Computed values

HSE06 run on BaTeI (space group Immm), (010) surface, 13.0 Å film finished: electron affinity = 3.07 eV
r2SCAN run on In7GaP4As4 (space group Pmm2, No. 25), neutral P self-interstitial, 32-atom supercell, referenced to the pure elements finished: ΔEf = 2.80 eV